First-principles data

Task: estimate the r2SCAN meta-GGA result for Ba3 In1 O9 Sn2 (P$\bar{3}$m1).
Answer: electrons per atom (filled shells, Ba 5p) 5.9, band centre from the Fermi level (filled shells, Ba 5p) -10.29 eV, electrons per atom (filled shells, In 5s) 0.5, band centre from the Fermi level (filled shells, In 5s) -5.42 eV, electrons per atom (filled shells, In 5p) 0.7 and band centre from the Fermi level (filled shells, In 5p) -3.11 eV

Task: estimate the r2SCAN+rVV10 result for K6 P4 Tc1 (P6$_3$mc).
Answer: magnetisation 0.034 T and spin polarisation at Fermi level 98 %

Task: estimate the r2SCAN+rVV10 result for C$_7$H$_9$Cl$_4$Hg$_2$NO (P$\bar{1}$).
Answer: mean Bader charge (N) -1.29 e, mean Bader charge (H) 0.13 e, mean Bader charge (Hg) 0.94 e, mean Bader charge (C) 0.22 e, mean Bader charge (O) -1.16 e and mean Bader charge (Cl) -0.53 e

Task: estimate the r2SCAN meta-GGA result for Bi1 Rh2 Si1 (Pmc2$_1$).
Answer: interband ε2 (3 eV) 16 and interband ε2 (5 eV) 11

Q: What does r2SCAN+rVV10 give for Cl6 Cu1 Pt1 Tl1 (P312)?
A: The hole mass (in the ab plane) is 5.8 m_e and the hole mass (along c) is 4.1 m_e.

Task: estimate the GW (G0W0@r2SCAN) result for Ba1 Cu2 S2 (Pnma).
Answer: quasiparticle weight at valence top 0.72 and quasiparticle weight at conduction bottom 0.79

Q: What does r2SCAN+rVV10 give for La3 S8 Tl4 Y1 (R$\bar{3}$m)?
A: The electrons per atom (filled shells, Tl 6s) is 1.9, the band centre from the valence band top (filled shells, Tl 6s) is -4.31 eV, the electrons per atom (filled shells, Tl 6p) is 0.9, the electrons per atom (filled shells, La 5d) is 1.7, the electrons per atom (filled shells, La 4f) is 0.2 and the band centre from the valence band top (filled shells, La 4f) is -1.67 eV.

Task: estimate the r2SCAN+U result for Sr4Mo3O10 (Immm).
Answer: largest spin moment within a sphere 1.03 μB

Task: estimate the r2SCAN+rVV10 result for Pt1 Se1 Te2 Y4 (P2/m).
Answer: absorption of a small sphere in water (400 to 700 nm) 12 μm²/μm³ and absorption of a small sphere in water (700 to 1350 nm) 14 μm²/μm³

Q: What does r2SCAN meta-GGA give for recoil-free γ-ray resonance absorption by tin-119 in Ca4 Mg1 Sn3 (I4/mcm)?
A: The mean isomer shift against CaSnO3 or SnO2 is 1.90 mm/s.

Task: estimate the r2SCAN meta-GGA result for Mg4V2O9 (P-3c1).
Answer: electron density of states mass 13 m_e, effective density of conduction states at 300 K 1.2e+21 per cm³, distance to the next conduction band 0.00 eV, hole mass 3.0 m_e, hole density of states mass 6.0 m_e and effective density of valence states at 300 K 3.7e+20 per cm³

Task: estimate the r2SCAN meta-GGA result for La2AgAl3 (Fmmm).
Answer: electrons per atom (filled shells, La 5d) 2.2, band centre from the Fermi level (filled shells, La 5d) -1.80 eV, electrons per atom (filled shells, La 4f) 0.1, band centre from the Fermi level (filled shells, La 4f) -1.35 eV, electrons per atom (filled shells, Ag 4d) 9.7 and band centre from the Fermi level (filled shells, Ag 4d) -5.11 eV

Q: What does r2SCAN meta-GGA give for SrLa2Pd (Cmcm)?
A: The volume is 35.1 Å³ per atom.

Q: What does r2SCAN meta-GGA give for Fe1 P2 Ru1 Sc1 (I$\bar{4}$m2)?
A: The electrons per atom (filled shells, P 3p) is 3.5 and the band centre from the Fermi level (filled shells, P 3p) is -5.61 eV.

Task: estimate the r2SCAN+rVV10 result for Ba2 Cu2 Se5 U1 (C2/m).
Answer: elastic constant (C46) 3.3 GPa

Task: estimate the r2SCAN meta-GGA result for SrSnGe (P3m1).
Answer: interband ε2 (0.5 eV) 9.1, interband ε2 (0.75 eV) 7.4, interband ε2 (1 eV) 7.9, interband ε2 (1.25 eV) 8.9, interband ε2 (1.5 eV) 8.2 and interband ε2 (2 eV) 19